1. EtOH adsorbed on Si(111), with one F on each top Si atom, coverage 0.87 per nm², intact: r2SCAN+rVV10 (remark: an idealized termination) vacuum level shift on adsorption -0.74 eV